First-principles data

r2SCAN+D4 gives the (10-10) surface of wurtzite CdS in P63mc (14.3 Å film) a calculated minimum direct band gap of 1.798 eV. As measured, bulk CdS (P63mc) has a band gap of 2.4 eV (295 K).